First-principles data

Task: estimate the r²SCAN ΔSCF on r²SCAN+rVV10 geometries result for a surface Al atom (bonded to 3 N, and to F of the adsorbate; 1.7 Å below the adsorbate-free surface's top heavy atom) beside reacted CF2 (split into C (on Al and N) and 2 × F (on Al)) on AlN(0001) with 0.75 F per top-layer Al atom (adsorbate coverage of 1.00 per nm²) (remark: its lab check passed, but had no case like this; the slab has an unscreened polarization field; other products may be lower).
Answer: ΔBE_final(Al 2p3/2) vs. substrate peak 0.43 eV